First-principles data

Calculations on Sc₂GaAlO₆ (R3̄, no. 148) with DFT (PBEsol) yield an elastic Debye temperature of 661.9 K.
With SevenNet-l3i5 (machine-learned potential), we obtain for Ba3La2Y2O9 (R3) an elastic Debye temperature of 335.9 K.